AuCuSn (space group I4/mmm, No. 139), (001) plane strained biaxially by +1.5% by r2SCAN (remark: doubtful) => strain energy 2.005 meV atom⁻¹
lutetium tantalate (space group Cmc21, No. 36), at the lattice parameters of LaTaO4 by RS-DDH => calculated smallest valence-to-conduction band gap at the same k-point 5.868 eV
HgMg2Te6Zn3 (space group P3m1, No. 156) by PBEsol => incompressibility 43 GPa
S2Se3TeZr3 (space group P3m1, No. 156) by HSE06 (remark: doubtful: it includes the strain energy of another functional's geometry) => formation enthalpy -1.51 eV atom⁻¹
InZr2Ti (space group P4/mmm) by PBEsol => ρλ figure of merit for basal-plane transport 10.59 10⁻¹⁶ Ω m², ρ × λ parallel to the c axis 16.03 10⁻¹⁶ Ω m²
AgSbSe (space group Pnma) by PET-OMAD-S (machine-learned potential) (remark: without LO-TO splitting) => top zone-centre optical mode 222 cm-1
wurtzite beryllium selenide, +3% shear, axes [1-100] and [11-20] by G0W0+BSE => n(589 nm) with excitonic effects 2.581
Pd4Ru2Sc3Zr3 (space group I4/mmm, No. 139) by PBEsol => formation enthalpy -0.73 eV atom⁻¹
Al4S4SeTe (space group Cm, No. 8) by HSEsol => calculated smallest valence-to-conduction band gap at the same k-point 1.900 eV
Fr5CuO2Po (space group P4/mmm), +1% uniaxial strain along [110] by r2SCAN+rVV10 => cell volume per atom 39.7 A^3/atom
Sn5S2Te3 (space group C2/m), on the lattice of Ge5S2Te3 by HSE06 => calculated band gap 0.00 eV
CaLaN4 (space group C2, No. 5) by PBEsol (remark: without LO-TO splitting) => top zone-centre optical mode 1479 cm-1